Relaxed structures from a DFT study of these cases:
- interstitial C in VSi2 (P6222)
- a neutral Si vacancy in VSi2 (P6222)
- C trapped at a vacancy of Si in VSi2 (P6222)
- a neutral V vacancy in VSi2 (P6222)
- C trapped at a vacancy of V in VSi2 (P6222)
- C migration by the interstitial mechanism in VSi2 (P6222)

They can include metastable forms, forms that only their symmetry keeps from distorting, and reference structures, such as a clean host or a free molecule. Many lattices were held, and may come from another functional. Learned potentials proposed many of the starting structures, and made any amorphous part.

A supercell (1 C, 108 Si and 54 V atoms), relaxed in r2SCAN:
163
Lattice="0 0 12.6569 13.5951 0 0 -6.7976 11.7737 0" pbc="T T T"
Si 5.621 0.616 1.044
V 3.344 1.937 0.996
Si 5.697 3.287 1.043
Si 3.365 4.573 1.044
V 5.664 5.889 1.049
Si 5.67 11.133 1.043
Si 10.168 0.646 1.055
V -1.118 1.976 1.056
V 7.926 1.961 1.053
Si 10.218 3.291 1.053
Si 1.109 3.363 1.079
Si -1.173 4.586 1.068
Si 7.896 4.56 1.054
V 1.134 5.906 1.065
V 10.19 5.884 1.062
Si -1.102 7.214 1.067
Si 3.43 7.217 1.055
Si 7.955 7.201 1.059
Si -3.427 8.455 1.064
Si 1.111 8.493 1.062
Si 5.637 8.486 1.054
V -1.113 9.8 1.071
V 3.4 9.816 1.054
V 7.918 9.783 1.078
Si -3.358 11.035 1.12
Si 1.169 11.14 1.056
Si 0.983 0.576 1.282
V 4.519 3.914 3.145
V 11.329 0.006 3.168
Si 4.517 1.272 3.167
Si 9.061 1.276 3.163
Si 2.25 2.634 3.155
Si 6.788 2.643 3.158
Si 11.311 2.663 3.166
V -0.014 3.942 3.187
V 9.057 3.925 3.164
Si -2.273 5.208 3.174
Si 2.264 5.198 3.166
Si 6.792 5.2 3.16
Si -0.002 6.574 3.174
Si 4.531 6.57 3.161
Si 9.06 6.569 3.17
V -2.263 7.841 3.179
V 2.27 7.848 3.167
V 6.799 7.852 3.161
Si -4.525 9.116 3.18
Si 0.01 9.118 3.174
Si 4.53 9.126 3.166
Si -2.245 10.474 3.193
Si 2.269 10.499 3.165
Si 6.793 10.496 3.18
V -4.524 11.743 3.217
V -0.004 11.772 3.158
Si -0.058 1.336 3.255
Si 3.434 0.64 5.282
Si 7.956 0.639 5.27
Si 12.471 0.629 5.3
V 1.138 1.969 5.284
V 5.664 1.961 5.267
V 10.188 1.964 5.277
Si -1.171 3.291 5.285
Si 3.368 3.289 5.261
Si 7.895 3.286 5.27
Si 1.162 4.564 5.278
Si 5.682 4.561 5.265
Si 10.215 4.563 5.278
V -1.134 5.886 5.281
V 3.399 5.89 5.27
V 7.924 5.885 5.273
Si -3.43 7.209 5.279
Si 1.109 7.212 5.277
Si 5.636 7.211 5.273
Si -1.102 8.484 5.281
Si 3.427 8.49 5.275
Si 7.952 8.483 5.277
V -3.398 9.807 5.281
V 1.135 9.812 5.275
V 5.661 9.81 5.279
Si -5.696 11.133 5.284
Si -1.152 11.136 5.278
Si 3.366 11.136 5.274
Si 1.103 0.643 7.369
Si 5.644 0.639 7.372
Si 10.168 0.639 7.384
V 3.395 1.968 7.367
V 7.932 1.963 7.38
V 12.457 1.965 7.382
Si 1.155 3.294 7.385
Si 5.695 3.288 7.372
Si 10.221 3.288 7.385
Si -1.161 4.565 7.389
Si 3.368 4.563 7.372
Si 7.9 4.562 7.38
V -3.398 5.887 7.386
V 1.134 5.891 7.381
V 5.664 5.887 7.379
Si -1.102 7.211 7.388
Si 3.429 7.213 7.382
Si 7.96 7.211 7.385
Si -3.42 8.483 7.384
Si 1.109 8.488 7.384
Si 5.637 8.486 7.385
V -5.662 9.81 7.38
V -1.124 9.811 7.382
V 3.401 9.813 7.385
Si -3.363 11.134 7.373
Si 1.165 11.137 7.382
Si 5.689 11.131 7.388
Si 4.536 1.302 9.447
V -4.516 11.752 9.431
V 6.799 0.003 9.486
Si 0.001 1.277 9.467
Si 9.061 1.278 9.489
Si 2.276 2.647 9.472
Si 11.324 2.645 9.489
Si 6.795 2.652 9.49
V -0.004 3.93 9.502
V 4.537 3.936 9.474
V 9.057 3.924 9.492
Si -2.271 5.201 9.496
Si 2.273 5.21 9.484
Si 6.798 5.205 9.488
Si 0.006 6.576 9.496
Si 4.537 6.583 9.489
Si 9.063 6.575 9.492
V -2.261 7.848 9.496
V 2.273 7.859 9.493
V 6.806 7.857 9.494
Si -4.523 9.122 9.487
Si 0.008 9.125 9.491
Si 4.541 9.133 9.499
Si -2.257 10.489 9.482
Si 2.269 10.503 9.492
Si 6.804 10.512 9.478
V 4.536 11.772 9.493
Si 3.598 0.478 11.515
Si 7.96 0.644 11.598
Si 12.471 0.663 11.585
V 5.635 1.951 11.601
V 10.184 1.971 11.602
V 1.032 2.122 11.552
Si -1.231 3.336 11.611
Si 3.378 3.345 11.562
Si 7.895 3.285 11.602
Si 1.15 4.639 11.601
Si 5.687 4.57 11.593
Si 10.196 4.577 11.602
V -1.142 5.902 11.603
V 3.404 5.9 11.6
V 7.927 5.886 11.601
Si -3.418 7.198 11.603
Si 1.113 7.227 11.605
Si 5.645 7.218 11.599
Si -1.092 8.472 11.607
Si 3.434 8.497 11.604
Si 7.978 8.47 11.61
V -3.349 9.765 11.602
V 1.152 9.807 11.603
V 5.692 9.835 11.61
Si -5.598 11.09 11.574
Si -1.079 11.078 11.612
Si 3.373 11.144 11.602
C 2.041 0.851 12.479

A supercell (1 C, 107 Si and 54 V atoms), relaxed in r2SCAN:
162
Lattice="0 0 12.6569 13.5951 0 0 -6.7976 11.7737 0" pbc="T T T"
C 0.013 0.08 0.017
V -1.094 1.951 1.028
Si 5.624 0.626 1.062
Si 10.173 0.634 1.05
V 3.462 1.997 1.067
V 7.937 1.962 1.055
Si 1.181 3.178 1.071
Si 5.711 3.291 1.057
Si 10.244 3.285 1.054
Si -1.139 4.557 1.057
Si 3.362 4.557 1.054
Si 7.913 4.562 1.054
V -3.394 5.888 1.051
V 1.132 5.876 1.057
V 5.666 5.886 1.055
Si -1.106 7.212 1.054
Si 3.421 7.205 1.055
Si 7.96 7.212 1.057
Si -3.433 8.503 1.054
Si 1.103 8.486 1.055
Si 5.631 8.461 1.055
V -1.145 9.815 1.053
V 3.4 9.812 1.053
V 7.888 9.812 1.053
Si 1.16 11.137 1.054
Si -3.483 11.202 1.071
Si 5.637 11.011 1.211
Si 0.07 1.266 3.102
V 11.322 0.006 3.178
Si 4.537 1.268 3.172
Si 9.069 1.275 3.163
Si 2.263 2.593 3.156
Si 6.804 2.641 3.166
Si 11.358 2.633 3.155
V 0.006 3.924 3.162
V 4.535 3.916 3.156
V 9.072 3.917 3.159
Si -2.26 5.194 3.16
Si 2.266 5.183 3.162
Si 6.802 5.195 3.162
Si 0.002 6.574 3.163
Si 4.531 6.565 3.162
Si 9.066 6.569 3.162
V -2.268 7.85 3.159
V 2.267 7.846 3.164
V 6.8 7.843 3.166
Si -4.533 9.12 3.158
Si -0.001 9.128 3.161
Si 4.531 9.116 3.17
Si -2.273 10.505 3.151
Si 2.269 10.5 3.164
Si 6.848 10.512 3.19
V -4.52 11.752 3.228
V 0.007 11.77 3.165
Si 12.512 0.658 5.239
Si 3.433 0.648 5.285
Si 7.96 0.639 5.273
V 1.138 1.965 5.284
V 5.669 1.964 5.276
V 10.201 1.964 5.267
Si -1.156 3.29 5.268
Si 3.366 3.287 5.269
Si 7.906 3.288 5.271
Si 1.161 4.564 5.274
Si 5.691 4.562 5.273
Si 10.227 4.564 5.267
V -1.132 5.889 5.272
V 3.397 5.887 5.273
V 7.931 5.888 5.271
Si -3.426 7.21 5.269
Si 1.105 7.211 5.273
Si 5.635 7.209 5.274
Si -1.106 8.489 5.271
Si 3.424 8.487 5.275
Si 7.958 8.486 5.274
V -3.4 9.818 5.269
V 1.133 9.812 5.273
V 5.665 9.813 5.263
Si -5.681 11.139 5.295
Si -1.159 11.133 5.272
Si 3.376 11.134 5.277
Si 1.104 0.637 7.376
Si 5.635 0.639 7.386
Si 10.162 0.643 7.371
V -1.134 1.963 7.374
V 3.396 1.964 7.389
V 7.927 1.965 7.381
Si 1.162 3.292 7.385
Si 5.689 3.288 7.386
Si 10.218 3.29 7.372
Si -1.163 4.563 7.379
Si 3.37 4.564 7.386
Si 7.899 4.564 7.381
V -3.399 5.888 7.38
V 1.132 5.887 7.384
V 5.664 5.888 7.384
Si -1.105 7.212 7.381
Si 3.427 7.213 7.384
Si 7.958 7.211 7.381
Si -3.424 8.487 7.379
Si 1.104 8.488 7.384
Si 5.637 8.49 7.38
V -5.665 9.811 7.386
V -1.134 9.812 7.385
V 3.4 9.813 7.381
Si -3.369 11.133 7.384
Si 1.158 11.137 7.382
Si 5.695 11.145 7.36
V 2.26 0.017 9.485
Si 0.015 1.296 9.46
Si 4.523 1.273 9.502
Si 9.056 1.271 9.487
Si 2.257 2.649 9.503
Si 6.793 2.647 9.496
Si 11.317 2.662 9.473
V 0 3.93 9.49
V 4.526 3.922 9.5
V 9.062 3.924 9.489
Si -2.268 5.207 9.49
Si 2.26 5.201 9.5
Si 6.795 5.199 9.493
Si -0.001 6.577 9.493
Si 4.529 6.573 9.491
Si 9.062 6.57 9.492
V -2.268 7.85 9.492
V 6.795 7.848 9.49
V 2.267 7.851 9.496
Si -4.526 9.115 9.487
Si -0.003 9.126 9.494
Si 4.534 9.124 9.496
Si -2.269 10.501 9.496
Si 2.261 10.494 9.488
Si 6.788 10.493 9.479
V -0.004 11.772 9.498
V 4.518 11.757 9.462
Si 12.358 0.795 11.44
Si -5.548 11.027 11.53
Si 7.952 0.637 11.604
Si 3.397 0.667 11.627
V 1.066 1.943 11.602
V 5.655 1.966 11.614
V 10.189 1.963 11.599
Si -1.172 3.324 11.592
Si 3.357 3.288 11.609
Si 7.901 3.288 11.602
Si 1.159 4.547 11.618
Si 5.688 4.565 11.602
Si 10.215 4.568 11.601
V -1.135 5.887 11.602
V 3.398 5.888 11.603
V 7.93 5.887 11.602
Si -3.423 7.212 11.604
Si 1.106 7.208 11.605
Si 5.637 7.209 11.597
Si -1.107 8.491 11.602
Si 3.435 8.488 11.604
Si 7.957 8.468 11.6
V -3.389 9.811 11.607
V 1.129 9.813 11.602
V 5.689 9.825 11.603
Si -1.172 11.143 11.608
Si 3.366 11.13 11.597

A supercell (1 C, 107 Si and 54 V atoms), relaxed in r2SCAN:
162
Lattice="0 0 12.6569 13.5951 0 0 -6.7976 11.7737 0" pbc="T T T"
Si 5.631 0.644 1.05
Si 10.181 0.638 1.05
V -1.091 1.957 1.033
Si -3.362 11.134 1.03
C 1.014 0.582 1.052
V 3.328 1.926 1.055
V 7.931 1.966 1.055
Si 1.159 3.303 1.082
Si 5.697 3.293 1.056
Si 10.229 3.289 1.054
Si -1.161 4.566 1.058
Si 3.37 4.561 1.063
Si 7.903 4.567 1.056
V -3.399 5.891 1.056
V 1.136 5.891 1.059
V 5.665 5.892 1.057
Si -1.104 7.216 1.056
Si 3.43 7.217 1.058
Si 7.959 7.221 1.058
Si -3.427 8.493 1.055
Si 1.106 8.492 1.056
Si 5.64 8.505 1.063
V -1.132 9.818 1.053
V 3.405 9.819 1.056
V -5.651 9.858 1.079
Si 1.164 11.142 1.055
Si 5.798 11.201 1.056
V 2.222 0.021 3.042
V 11.34 0.004 3.146
Si 0.05 1.249 3.072
V 6.791 0.007 3.16
Si 4.525 1.284 3.153
Si 9.069 1.28 3.159
Si 11.344 2.639 3.153
Si 2.268 2.667 3.17
Si 6.795 2.651 3.164
V 0 3.923 3.166
V 4.533 3.928 3.166
V 9.067 3.924 3.163
Si -2.266 5.2 3.166
Si 2.266 5.207 3.168
Si 6.797 5.203 3.167
Si -0.003 6.577 3.166
Si 4.532 6.577 3.168
Si 9.063 6.576 3.166
V 6.797 7.849 3.167
V -2.268 7.852 3.164
V 2.266 7.856 3.166
Si -4.533 9.127 3.163
Si -0.003 9.131 3.165
Si 4.532 9.132 3.165
Si -2.277 10.502 3.158
Si 2.267 10.503 3.163
Si 6.785 10.481 3.183
Si 3.406 0.638 5.249
Si 12.505 0.65 5.248
Si 7.959 0.641 5.27
V 1.128 1.963 5.26
V 5.656 1.963 5.27
V 10.198 1.966 5.27
Si -1.159 3.283 5.269
Si 3.369 3.288 5.277
Si 7.902 3.29 5.274
Si 1.156 4.565 5.277
Si 5.69 4.566 5.275
Si 10.225 4.564 5.274
V -1.134 5.89 5.275
V 3.396 5.89 5.279
V 7.929 5.89 5.277
Si -3.426 7.214 5.276
Si 1.104 7.215 5.276
Si 5.636 7.216 5.278
Si -1.109 8.493 5.274
Si 3.426 8.492 5.276
Si 7.959 8.493 5.275
V -3.401 9.814 5.271
V 1.134 9.816 5.273
V 5.669 9.816 5.278
Si -5.677 11.145 5.259
Si -1.168 11.141 5.268
Si 3.38 11.143 5.27
Si 1.104 0.642 7.385
Si 5.632 0.641 7.38
Si 10.171 0.642 7.38
V -1.131 1.963 7.384
V 3.395 1.965 7.384
V 7.928 1.965 7.382
Si 1.163 3.285 7.386
Si 5.688 3.288 7.385
Si 10.224 3.288 7.383
Si -1.161 4.561 7.384
Si 3.367 4.564 7.389
Si 7.9 4.566 7.385
V -3.4 5.891 7.384
V 1.132 5.888 7.387
V 5.662 5.89 7.386
Si -1.106 7.215 7.385
Si 3.427 7.216 7.388
Si 7.956 7.216 7.386
Si -3.432 8.494 7.385
Si 1.105 8.492 7.385
Si 5.637 8.494 7.39
V -5.667 9.819 7.385
V -1.136 9.817 7.382
V 3.401 9.817 7.384
Si -3.375 11.145 7.383
Si 1.161 11.141 7.381
Si 5.701 11.145 7.385
V 2.26 0.002 9.511
V 6.796 0.003 9.491
V 11.332 0.007 9.492
Si 0.012 1.291 9.511
Si 4.528 1.28 9.492
Si 9.063 1.279 9.491
Si 2.252 2.638 9.521
Si 6.795 2.653 9.494
Si 11.331 2.654 9.494
V -0.003 3.927 9.498
V 4.524 3.923 9.5
V 9.062 3.928 9.493
Si -2.267 5.205 9.494
Si 2.263 5.198 9.501
Si 6.796 5.204 9.496
Si -0.001 6.575 9.496
Si 4.531 6.58 9.499
Si 9.06 6.581 9.495
V -2.267 7.853 9.494
V 2.266 7.854 9.496
V 6.798 7.855 9.5
Si -4.537 9.134 9.5
Si -0.001 9.129 9.494
Si 4.538 9.135 9.499
Si -2.27 10.5 9.492
Si 2.265 10.503 9.493
Si 6.811 10.512 9.521
Si 3.441 0.638 11.598
Si 7.957 0.643 11.601
Si 12.465 0.643 11.587
V 5.664 1.968 11.604
V 10.192 1.968 11.603
Si -1.163 3.291 11.607
Si 3.371 3.283 11.616
Si 7.901 3.291 11.603
Si 1.154 4.558 11.611
Si 5.689 4.567 11.605
Si 10.221 4.568 11.603
V -1.136 5.89 11.605
V 3.398 5.884 11.609
V 7.928 5.897 11.606
Si -3.431 7.218 11.604
Si 1.105 7.211 11.605
Si 5.64 7.221 11.611
Si -1.107 8.49 11.603
Si 3.427 8.492 11.606
Si 7.953 8.512 11.616
V -3.404 9.819 11.604
V 1.135 9.814 11.604
V 5.67 9.825 11.624
Si -1.158 11.138 11.602
Si 3.373 11.138 11.605
V 1.127 1.92 11.728
Si -5.695 11.199 11.697

A supercell (1 C, 108 Si and 53 V atoms), relaxed in r2SCAN:
162
Lattice="0 0 12.6569 13.5951 0 0 -6.7976 11.7737 0" pbc="T T T"
Si 5.9 0.646 0.876
V 3.378 1.944 1.04
Si 1.16 3.288 1.047
Si 5.688 3.282 1.049
V 5.669 5.885 1.05
Si 1.114 8.48 1.046
V -1.102 9.843 1.047
V 7.923 9.802 1.046
Si -3.652 11.137 0.985
Si 1.215 11.111 1.047
Si 5.691 11.13 1.047
Si 10.182 0.643 1.051
Si 1.137 0.665 1.111
V -1.121 1.962 1.067
V 7.946 1.963 1.052
Si 10.227 3.286 1.055
Si -1.163 4.571 1.055
Si 3.365 4.556 1.056
Si 7.904 4.56 1.053
V 1.133 5.888 1.059
V 10.194 5.883 1.053
Si -1.101 7.223 1.056
Si 3.431 7.207 1.054
Si 7.961 7.211 1.056
Si -3.432 8.499 1.063
Si 5.64 8.485 1.052
V 3.403 9.809 1.052
C 4.58 0.021 2.091
Si 6.798 10.506 3.143
Si -0.005 1.267 3.206
Si 9.06 1.267 3.161
Si 2.214 2.65 3.16
Si 6.788 2.638 3.158
Si 11.333 2.645 3.17
V -0.007 3.932 3.161
V 4.535 3.941 3.165
V 9.063 3.928 3.165
Si -2.268 5.205 3.166
Si 2.266 5.193 3.166
Si 6.798 5.198 3.161
Si -0.001 6.563 3.165
Si 4.537 6.569 3.163
Si 9.063 6.595 3.163
V -2.263 7.836 3.16
V 2.27 7.842 3.164
V 6.795 7.84 3.167
Si 0.031 9.099 3.164
Si 4.546 9.126 3.16
Si -4.542 9.164 3.172
Si 2.276 10.49 3.171
V -0.022 11.732 3.161
V 4.537 11.77 3.163
Si 4.372 1.478 3.309
Si -2.186 10.313 3.322
Si -5.625 11.136 5.22
Si 3.278 0.624 5.266
Si 7.958 0.636 5.268
Si 12.48 0.64 5.289
V 1.113 1.979 5.304
V 5.659 1.955 5.279
V 10.182 1.963 5.272
Si -1.165 3.287 5.277
Si 3.351 3.293 5.279
Si 7.896 3.285 5.27
Si 1.15 4.569 5.276
Si 5.69 4.562 5.273
Si 10.217 4.566 5.274
V -1.133 5.89 5.277
V 3.398 5.89 5.273
V 7.929 5.882 5.268
Si -3.429 7.215 5.273
Si 1.112 7.21 5.274
Si 5.639 7.206 5.273
Si -1.102 8.48 5.284
Si 3.434 8.487 5.271
Si 7.961 8.493 5.27
V -3.419 9.806 5.306
V 1.14 9.813 5.274
V 5.677 9.813 5.266
Si -1.142 11.148 5.307
Si 3.371 11.135 5.276
Si 1.096 0.625 7.381
Si 5.626 0.644 7.39
Si 10.17 0.637 7.38
V -1.133 1.964 7.389
V 3.398 1.962 7.379
V 7.927 1.961 7.376
Si 1.161 3.289 7.392
Si 5.686 3.288 7.384
Si 10.225 3.287 7.38
Si -1.163 4.566 7.387
Si 3.373 4.568 7.387
Si 7.901 4.562 7.381
V -3.398 5.887 7.384
V 1.132 5.891 7.385
V 5.665 5.886 7.383
Si -1.106 7.21 7.39
Si 3.429 7.212 7.383
Si 7.958 7.209 7.38
Si -3.43 8.487 7.389
Si 1.107 8.487 7.383
Si 5.642 8.489 7.38
V -1.132 9.815 7.383
V 3.403 9.811 7.38
V 7.927 9.812 7.384
Si -3.369 11.145 7.386
Si 1.162 11.135 7.381
Si 5.7 11.131 7.385
V 2.267 -0.001 9.496
V 6.799 0.001 9.488
V 11.33 0.001 9.49
Si 0.004 1.276 9.488
Si 4.529 1.273 9.483
Si 9.07 1.282 9.481
Si 2.266 2.648 9.491
Si 6.804 2.651 9.482
Si 11.33 2.652 9.493
V 0 3.925 9.493
V 4.532 3.923 9.497
V 9.065 3.926 9.49
Si -2.265 5.203 9.495
Si 2.266 5.199 9.493
Si 6.8 5.201 9.492
Si 0 6.574 9.495
Si 4.534 6.574 9.492
Si 9.064 6.576 9.494
V 6.799 7.85 9.494
V -2.265 7.852 9.494
V 2.268 7.85 9.492
Si -4.534 9.128 9.493
Si 0.003 9.124 9.489
Si 4.534 9.124 9.489
Si -2.276 10.496 9.475
Si 2.271 10.499 9.488
Si 6.802 10.497 9.493
Si 3.428 0.649 11.582
Si 7.983 0.634 11.581
Si 12.494 0.646 11.6
V 1.126 1.966 11.598
V 5.66 1.973 11.572
V 10.202 1.959 11.599
Si -1.158 3.285 11.605
Si 3.365 3.285 11.605
Si 7.903 3.286 11.597
Si 1.159 4.567 11.601
Si 5.695 4.563 11.599
Si 10.223 4.563 11.602
V -1.133 5.891 11.604
V 3.404 5.882 11.602
V 7.932 5.886 11.606
Si -3.422 7.214 11.605
Si 1.11 7.207 11.6
Si 5.642 7.209 11.6
Si -1.096 8.484 11.605
Si 3.433 8.483 11.6
Si 7.96 8.489 11.597
V -3.384 9.814 11.6
V 1.141 9.803 11.593
V 5.666 9.813 11.596
Si -1.159 11.099 11.557
Si 3.383 11.129 11.599
Si -5.709 11.151 11.603
